Computed values

gas-phase reaction B(OtBu)3 → B(OtBu)2 + OtBu
functional: a collision-limit estimate on ωB97M-V//PBE0-D3(BJ)
remark: not checked against measurements
log10 of an upper bound on the high-pressure rate constant in s⁻¹ at 200 °C: -40.8
log10 of an upper bound on the high-pressure rate constant in s⁻¹ at 300 °C: -29.9
log10 of an upper bound on the high-pressure rate constant in s⁻¹ at 400 °C: -22.2

2H-aluminum nitride, nitrogen vacancy defect, overall spin moment 0 μB when the defect charge is -1, 1 μB when it is -2
functional: HSE06 hybrid DFT
remark: the spin is unsure; a lower electronic state was found; such values missed their lab check
luminescence band width at 0 K for capture of a hole by the defect with charge -2: 0.47 eV